tetragonal AlTa (I4_1/amd); SCAN+rVV10; density of states within about 0.2 eV of the Fermi energy: 0.562 states/eV per atom; average v_F: 5.170 10⁵ m/s
hexagonal InTi4C2P (P-6m2), (11-20) slab, 4.7 Å film; DFT-PBEsol; density of states within about 0.2 eV of the Fermi energy: 0.687 states/eV per atom
trigonal NiCo2Ru3 (P3m1); DFT-r2SCAN; density of states within about 0.2 eV of the Fermi energy: 0.747 states/eV per atom; spin polarisation in the vicinity of the Fermi level: -29.91 %; shear modulus (VRH average): 136.0 GPa; E_VRH: 347.6 GPa; single-crystal elastic constant C11: 484.2 GPa; single-crystal elastic constant C12: 170.1 GPa
tetragonal SnWV (I4/mmm), (110) slab, 4.5 Å film; DFT-PBEsol; density of states within about 0.2 eV of the Fermi energy: 1.293 states/eV per atom; spin polarisation in the vicinity of the Fermi level: -15.83 %; highest spin magnetic moment among all atomic sites: 0.647 Bohr magnetons
rhombohedral ordered Ga0.6Al0.4P0.4Sb0.6 (R3m); DFT-r2SCAN; density of states within about 0.2 eV of the Fermi energy: 0.024 states/eV per atom
cubic NpAs (neptunium monoarsenide) (Fm-3m), (001) slab, 5.7 Å film; PBEsol+SOC; density of states within about 0.2 eV of the Fermi energy: 2.885 states/eV per atom; highest spin magnetic moment among all atomic sites: 3.389 Bohr magnetons; magnitude of the largest atomic orbital magnetic moment: 3.458 Bohr magnetons
Ti4Ru (R-3m), (10-10) surface, 5.1 Å film; DFT-HSE06; density of states within about 0.2 eV of the Fermi energy: 0.654 states/eV per atom
orthorhombic InCuAu3 (Pmmn), (001) slab, 15.6 Å film; r²SCAN+SOC; density of states within about 0.2 eV of the Fermi energy: 0.418 states/eV per atom
monoclinic SnWS2Te2 (Cm), sheet, 1 layer; r²SCAN+rVV10; density of states within about 0.2 eV of the Fermi energy: 0.368 states/eV per atom
NiF3 (nickel(III) fluoride), (11-20) film, about 10 Å thick, with Br for the outermost F; DFT-r2SCAN; density of states within about 0.2 eV of the Fermi energy: 0.234 states/eV per atom; spin polarisation in the vicinity of the Fermi level: -25.19 %; highest spin magnetic moment among all atomic sites: 1.709 Bohr magnetons
trigonal Sn3CuAuCo (P-3m1), (10-10) slab, 7.0 Å film; DFT (LDA); density of states within about 0.2 eV of the Fermi energy: 0.667 states/eV per atom
Co3Al2Si (P4/mmm), (110) surface, 5.9 Å film; DFT-PBEsol; density of states within about 0.2 eV of the Fermi energy: 0.552 states/eV per atom; spin polarisation in the vicinity of the Fermi level: -1.52 %; highest spin magnetic moment among all atomic sites: 0.156 Bohr magnetons